am-InGaZnO4, O atom (bonded to 1 In, 1 Ga and 2 Zn; 3.98 Å from the defect) at interstitial H (charge -1; as H on metal; nearest metals Zn at 1.7 Å, Zn at 1.7 Å, Ga at 2.2 Å, In at 2.8 Å and In at 3.0 Å) / LAK on r2SCAN geometries (remark: such values missed their lab check; a learned potential made the glass; usually not the lowest form at this charge) / ¹⁷O quadrupolar coupling constant C_Q: 3.15 MHz